Calculated properties

| Formula | Symmetry | System | Functional | Result | measured |
|---|---|---|---|---|---|
| Ta3Mo3N4 | P4mm | - | r2SCAN+rVV10 | density 12.80 g/cm³; energy above competing phases 56 meV/atom; cohesive energy 7.15 eV/atom; states at Fermi level 0.30 per eV per atom | - |
| orthorhombic MgTeO4 | Pbcn | - | r2SCAN | density 5.28 g/cm³; energy above competing phases 35 meV/atom; cohesive energy 4.30 eV/atom | - |
| monoclinic RbThF5 | C2/c | - | r2SCAN | density 5.54 g/cm³; energy above competing phases 20 meV/atom; cohesive energy 5.64 eV/atom | - |
| hexagonal Hf2CSb | P6_3/mmc | - | r2SCAN+rVV10 | density 11.86 g/cm³; energy above competing phases 22 meV/atom; cohesive energy 6.83 eV/atom; states at Fermi level 0.43 per eV per atom | - |
| L12 NiPt3 | Pm-3m | - | r2SCAN | density 18.73 g/cm³; energy above competing phases 13 meV/atom; cohesive energy 5.51 eV/atom; states at Fermi level 1.30 per eV per atom | - |
| tetragonal LaMgSnH | P4/nmm | - | r2SCAN | density 5.49 g/cm³; energy above competing phases -62 meV/atom; cohesive energy 3.54 eV/atom; states at Fermi level 0.04 per eV per atom | - |
| Al5As3S3 | Cm | - | r2SCAN | density 3.06 g/cm³; energy above competing phases 34 meV/atom; cohesive energy 4.09 eV/atom | - |
| mullite-type Bi2Fe2Ga2O9 | - | - | r2SCAN+U | density 6.70 g/cm³; energy above competing phases 8 meV/atom | - |
| elpasolite Cs2NaScF6 | - | - | r2SCAN | density 4.34 g/cm³; energy above competing phases -33 meV/atom; cohesive energy 4.75 eV/atom | - |
| trigonal La2Sc2O | P-3m1 | - | r2SCAN | density 5.51 g/cm³; energy above competing phases 159 meV/atom; cohesive energy 4.88 eV/atom; states at Fermi level 1.18 per eV per atom | - |
| monoclinic MnP2O6 | C2/c | - | r2SCAN+U | density 3.24 g/cm³ | MnP2O6 (amorphous): density 2.92 g/cm³ (melt-quenched glass) |
| tetragonal MnGaGe | P4/nmm | - | r2SCAN | density 6.75 g/cm³; energy above competing phases 41 meV/atom; cohesive energy 3.43 eV/atom; states at Fermi level 0.43 per eV per atom | - |
| cubic Ti3CBi | Pm-3m | - | r2SCAN+rVV10 | density 7.71 g/cm³; energy above competing phases 149 meV/atom; cohesive energy 5.47 eV/atom; states at Fermi level 0.92 per eV per atom | - |
| cubic Ni | Fm-3m | no spin | r2SCAN+rVV10 | density 9.48 g/cm³; cohesive energy 4.79 eV/atom; states at Fermi level 3.385 per eV per atom | Ni (cubic, Fm-3m): density 8.9 g/cm³ (293 K); Ni (fcc, Fm-3m): cohesive energy 4.44 eV per atom |
| Y4In2O | I4/mmm | - | r2SCAN | density 5.66 g/cm³; energy above competing phases 49 meV/atom; cohesive energy 4.74 eV/atom; states at Fermi level 0.17 per eV per atom | - |
| Hg3Te2Se | Imm2 | - | r2SCAN+rVV10 | density 7.91 g/cm³; energy above competing phases 14 meV/atom; cohesive energy 1.83 eV/atom; states at Fermi level 0.01 per eV per atom | - |
| rhombohedral TiNb2C2 | R-3m | - | r2SCAN | density 6.83 g/cm³; energy above competing phases -14 meV/atom; cohesive energy 7.32 eV/atom; states at Fermi level 0.23 per eV per atom | - |
| Hf2CAs | P63/mmc | - | r2SCAN | density 11.64 g/cm³; energy above competing phases 20 meV/atom; cohesive energy 6.90 eV/atom; states at Fermi level 0.46 per eV per atom | - |
| orthorhombic BaHgS2 | Pmc2_1 | - | r2SCAN | density 5.87 g/cm³; energy above competing phases -31 meV/atom; cohesive energy 3.49 eV/atom | density 5.92 g/cm³ (measured density) |
| tetragonal Rb3Ag2F6 | I4/mmm | - | r2SCAN | density 4.63 g/cm³; energy above competing phases 13 meV/atom; cohesive energy 3.39 eV/atom; states at Fermi level 0.15 per eV per atom | - |
| orthorhombic La6ZnSi2 | Immm | - | r2SCAN | density 5.80 g/cm³; energy above competing phases 30 meV/atom; cohesive energy 4.27 eV/atom; states at Fermi level 0.79 per eV per atom | - |
| tetragonal Sc2PdCu2 | I4/mmm | - | r2SCAN | density 6.68 g/cm³; energy above competing phases 12 meV/atom; cohesive energy 4.49 eV/atom; states at Fermi level 0.40 per eV per atom | - |
| monoclinic Nb2Cr2C3 | C2/m | - | r2SCAN | density 6.94 g/cm³; energy above competing phases -7 meV/atom; cohesive energy 6.46 eV/atom; states at Fermi level 0.31 per eV per atom | - |
| rhombohedral Y3Rh4Hg | R-3m | - | PBEsol | density 9.94 g/cm³; energy above competing phases 45 meV/atom; states at Fermi level 0.31 per eV per atom | - |